DFT results

crystal & case & method & remark & result \\
\hline
rs-AlN doped with 18.8 cat.% Be and compensated by V_N on 6.25% of the N sites & unstressed, disorder represented by a single Al39Be9N45 quasirandom cell & r2SCAN+rVV10 & not checked against measurements & lattice parameter a 4.023 Å \\
gallium and gadolinium co-doped AlN, rocksalt phase, at 8.33% and 8.33% of the cation sites, respectively & unstressed, disorder represented by a single Al40Ga4Gd4N48 quasirandom cell & PBEsol & not checked against measurements & lattice parameter a 4.168 Å \\
layered hexagonal (held flat) Al0.75Sc0.25N with Si on 6.25% of the cation sites and compensating vacancies on 2.08% of the cation sites & clamped to the wurtzite phase's (0001) plane at +3% biaxial strain, one quasi-random Al32Sc12Si3N48 cell & LDA & not checked against measurements & lattice parameter a 3.290 Å; lattice constant c 4.287 Å \\
rs-AlN doped with 6.25 cat.% Mg and compensated by V_N on 2.08% of the N sites & unstressed, disorder represented by a single Al45Mg3N47 quasirandom cell & r2SCAN+rVV10 & not checked against measurements & lattice parameter a 4.057 Å \\
B3-type Al0.67Sc0.33N with cation-site occupancies of 8.33% Zn and 8.33% Hf & unstressed, disorder represented by a single Al24Sc16Hf4Zn4N48 quasirandom cell & LDA & not checked against measurements & lattice parameter a 4.555 Å \\
polar orthorhombic (Pca21) Hf0.5Zr0.5O2 with Sr on 3.12% of the cation sites and W on 3.12% of the cation sites & stress-free, one quasi-random Hf15Zr15SrWO64 cell & r2SCAN+rVV10 & not checked against measurements & lattice parameter a 5.264 Å; lattice constant b 5.054 Å; lattice constant c 5.080 Å \\